orthorhombic ordered TlBr0.8Cl0.2 [Immm]
functional: r2SCAN+rVV10
volume: 35 Å³ per atom

orthorhombic Mn3Ir [Pmmn]
functional: DFT-r2SCAN
volume: 14 Å³ per atom

AcSeS [P21/c]
functional: r2SCAN+rVV10
volume: 27 Å³ per atom

orthorhombic Bi3CrO7 [C222_1]
functional: r2SCAN+U
volume: 13 Å³ per atom